First-principles data

With PBEsol (partly with r2SCAN force constants) + T-matrix and Boltzmann transport, we obtain for Hf_Si in 4H-SiC (4H, Si k site, neutral defect, directionally averaged) (remark: the same calculation in r2SCAN missed its lab check; from a small supercell, whose images affect the defect strongly) a lattice thermal conductivity at 300 K (1e17 defects/cm³) of 418 W/(m K), a lattice thermal conductivity at 300 K (1e18 defects/cm³) of 381 W/(m K), a lattice thermal conductivity at 300 K (1e19 defects/cm³) of 278 W/(m K) and a lattice thermal conductivity at 300 K (1e20 defects/cm³) of 127 W/(m K).
Calculations on an isolated neutral Na–Ga atom pair (unrestricted formalism, lowest electronic state obtained) with scalar-relativistic r2SCAN yield a net number of unpaired spins (1 Å apart) of 2, a net number of unpaired spins (1.1 Å apart) of 2, a net number of unpaired spins (1.2 Å apart) of 2, a net number of unpaired spins (1.3 Å apart) of 2, a net number of unpaired spins (1.4 Å apart) of 2 and a net number of unpaired spins (1.5 Å apart) of 2.
With PBE0-D3(BJ)//ωB97X-D3(BJ), we obtain for the gas-phase dissociation Co(OMe)2 → Co(OMe) + OCH3 (remark: not checked against measurements; a ground state's spin is unsure) a bond dissociation energy at 0 K of 3.75 eV.
With transition-state theory on r2SCAN+rVV10, we obtain for an isolated Mo adatom on Ta(110) under 3% biaxial compressive strain (remark: not checked against measurements) a rate per path of hopping in the easiest direction (25 °C) of 660 s⁻¹, a rate per path of hopping in the easiest direction (100 °C) of 57000 s⁻¹, a rate per path of hopping in the easiest direction (250 °C) of 9.2e+06 s⁻¹ and a rate per path of hopping in the easiest direction (400 °C) of 1.5e+08 s⁻¹.
With optB88-vdW//rev-vdW-DF2, we obtain for the reaction Mo(HN(CH3)2)(N(CH3)2)N* → Mo(N(CH3)2)N* + HN(CH3)2* on Mo/N-terminated β-Mo2N(001) (remark: this method puts whole depositions too far uphill) a reaction energy (each species adsorbed separately) of -0.12 eV.
With HSE06 hybrid DFT, we obtain for Si_N in beta-Si₃N₄ (charge-state-specific ground-state geometry) (remark: not checked against measurements) a transition level above valence band (+2/+1) of 0.22 eV, a pressure coefficient of the transition level's height above the valence band (+2/+1) of 4 meV/GPa and a pressure coefficient of the transition level's depth below the conduction band (+2/+1) of 9 meV/GPa.
Calculations on the reaction Co(tmeda)* → Co(CH3N(CH3)CH2CHN(CH3)CH3)* + H* on Co(0001) (tmeda: tetramethylethylenediamine) with harmonic transition-state theory on RPBE//rev-vdW-DF2 (remark: the barrier may be too low, as DFT didn't follow the whole path) yield a log10 of the forward rate constant in s⁻¹ (200 °C) of -1.8, a log10 of the forward rate constant in s⁻¹ (300 °C) of 0.9, a log10 of the forward rate constant in s⁻¹ (400 °C) of 2.8 and a log10 of the backward rate constant in s⁻¹ (300 °C, per site at unit coverages) of 9.6.
With r2SCAN meta-GGA, we obtain for a Ga atom (bonded to 4 O; 2.35 Å from the defect) at an O vacancy (charge +2; the missing O was bonded to 1 In and 2 Ga; nearest metals Ga at 2.3 Å, Ga at 2.3 Å, Ga at 2.6 Å, Ga at 2.8 Å and In at 3.1 Å) in amorphous indium gallium oxide with an atomic In:Ga ratio of 1:1 (remark: such values missed their lab check; a learned potential made the glass) a quadrupole coupling C_Q of ⁷¹Ga of 13.3 MHz and a field-gradient asymmetry η of 0.64.